bare Mo(110) surface, band of the rock of CH3 bonded to Mo and Si (the 3rd highest in wavenumber of 3 such; one mode per cell) at the reacting site after the step SiMe3(NMe2) → SiMe3* + NMe2*, lateral cell size 1.1 nm²
functional: PBEsol
remark: such values missed their lab check in r2SCAN+rVV10; the product may have lower forms
harmonic wavenumber: 674 cm-1

(0001) surface of β-Si3N4 bearing 6.0 NH2 and 6.0 NH per square nanometer, band of the Si-N stretch of NH2 bonded to Si (2 modes per cell) at the reacting site after the step N-H* + Si(nPr)(OMe)3 → N-Si(nPr)(OMe)2* + MeOH, lateral cell size 1.5 nm²
functional: PBEsol
remark: such values missed their lab check in r2SCAN+rVV10; the product may have lower forms
harmonic wavenumber (intensity-weighted mean): 833 cm-1

hafnium zirconate (space group Pc), N_O–C_O complex, polar orthorhombic phase, Hf and Zr in alternate (001) planes, charge +3, at a 4-fold site of O and a 3-fold site of O, C1 symmetry, local vibrational mode: the 2nd highest of 3, mainly a stretch of O-C
functional: HSE06 at r2SCAN's lattice
remark: its lab check passed, but had no case like this; the structure may be metastable in r2SCAN
harmonic wavenumber: 1131 cm-1

bare m-HfO2(-111), band of the rock of CH3 bonded to N (the highest in wavenumber of 3 such; 2 modes per cell) at the reacting site after the step SiMe2(NMe2)2 → SiMe2(NMe2)* + NMe2*, lateral cell size 1.3 nm²
functional: r2SCAN+rVV10
remark: such values missed their lab check in r2SCAN+rVV10; the product may have lower forms
harmonic wavenumber (intensity-weighted mean): 1256 cm-1

calcium difluoride (space group Fm-3m), Y_Ca–O_F complex, charge +1, Cs symmetry, local vibrational mode: the only one
functional: PBEsol at r2SCAN's lattice
remark: may lie within the host's longitudinal optical band
harmonic wavenumber: 444 cm-1

fluorinated α-Al2O3(1-102), with 8.2 terminal F and 8.2 bridging F per nm², band of the skeletal bend at Al bonded to three F and three O (mixed with the motion of the slab's own bonds; Al-F stretch of F bonded to three Al; 2 modes per cell), lateral cell size 1.2 nm²
functional: PBEsol
remark: such values missed their lab check in r2SCAN+rVV10; less sure, as it couples to atoms that were held
harmonic wavenumber (intensity-weighted mean): 569 cm-1

bare Ru(0001) surface, band of the rock of CH3 bonded to N (the 2nd highest in wavenumber of 3 such; one mode per cell) at the reacting site before the step NMe2* → MeN=CH2* + H* (earlier: NMe2 is adsorbed alone), lateral cell size 1.0 nm²
functional: PBEsol
remark: such values missed their lab check in r2SCAN+rVV10
harmonic wavenumber: 1058 cm-1

zircon-type hafnium(IV) silicate, Si_Hf–B_Si complex, charge -1, Cs symmetry, local vibrational mode: the highest of 3, mostly of atoms other than the defect's B, in a phonon gap
functional: PBEsol at r2SCAN's lattice
remark: its lab check passed, but had no case like this
harmonic wavenumber (96-site cell, one k-point): 819 cm-1